rVV10 run on Bi2OS2 (C2/m), sheet, 1 layer finished: ionization potential = 5.46 eV
HISS run on Sr₂ZnNBi(0 1 0) surface (P2₁/m, no. 11), slab thickness = 4.2 Å finished: ionization potential = 2.80 eV
SCAN+rVV10 run on CaAuBiSe₃(0 0 1) surface (P2₁/m, no. 11), slab thickness = 9.5 Å finished: ionization potential = 5.37 eV
PBEsol run on CdHfF₆, thin film exposing the (001) face, thickness of about 8 Å, with substitution of the outermost F by Cl finished: ionization potential = 8.32 eV
HSE06 run on Ga2AlAs3 (C2), (100) surface, 18.0 Å film finished: ionization potential = 5.47 eV
EV93 run on YInSe₂(11-20) surface (R3m, no. 160), slab thickness = 8.1 Å finished: ionization potential = 4.18 eV
HSE06 run on Na₂Li₂PbSb₂(10-11) surface (R-3m, no. 166), slab thickness = 8.4 Å finished: ionization potential = 3.98 eV
r²SCAN+SOC run on AcCN₂F(0 1 0) surface (P2₁/m, no. 11), slab thickness = 12.3 Å finished: ionization potential = 4.71 eV